Calculated properties

vacancy-compensated Be-doped Pca2₁ HfO2, Be on 3.12% of cation sites and vacancies on 1.56% of O sites, stress-free, one SQS (Hf31BeO63), homogeneous switching, polar layers become spacers and spacers become polar / r2SCAN+rVV10 (remark: not checked against measurements; another path to the same state is lower) / ferroelectric switching barrier 87.2 meV per formula unit
polar orthorhombic (Pca21) Hf0.5Zr0.5O2 with Y on 6.25% of the cation sites and compensating vacancies on 1.56% of the O sites, (111) film at +1% biaxial strain, one quasi-random Hf15Zr15Y2O63 cell, lowest unconstrained path found for polarization reversal in 32 formula units / HSE06 on r2SCAN+rVV10 geometries (remark: not checked against measurements) / ferroelectric switching barrier 32.2 meV per formula unit
polar orthorhombic (Pca2_1) HfO2, Al on 3.12% of cation sites, Sc on 3.12% of cation sites, compensating O vacancies on 1.56% of O sites, zero stress, single Hf30AlScO63 SQS, homogeneous polarization switching via the tetragonal phase / GGA-PBEsol (remark: not checked against measurements) / ferroelectric switching barrier 62.2 meV per formula unit / energy of the polarization-reversed state with respect to the starting state, for a fixed dopant arrangement 18.2 meV per formula unit / spontaneous polarisation along c, taken as half the switched charge 49.9 μC cm⁻²
polar o-Hf0.5Zr0.5O2 with 6.25% of the cations replaced by Ce, Hf15Zr15Ce2O64 SQS (one configuration), (001) film strained biaxially by +2%, collective polarization reversal, o-t-o path / GGA-PBEsol (remark: not checked against measurements; the tetragonal structure is no minimum here, so the path may pass by others) / ferroelectric switching barrier 52.0 meV per formula unit / energy of the polarization-reversed state with respect to the starting state, for a fixed dopant arrangement 2.9 meV per formula unit / spontaneous polarisation along c, taken as half the switched charge 44.4 μC cm⁻²